[r2SCAN+rVV10] amorphous SiO2 with 4.1 OH per nm², etch step (*O)2SiF2 + HF(g) → (*O)SiF3 + *OH (HF breaking the Si-O back bond, with a neighbouring group of the surface as the proton's relay), at a site where one Si atom starts bonded to F at 1.58, F at 1.58, O at 1.59, O at 1.61 Å, 1.45 nm² cell (remark: this method missed its lab check on barriers; one patch of a glass that a learned potential made; one site of one small amorphous model; the surface is metastable, as it has a lower form): backward reaction barrier = 2.21 eV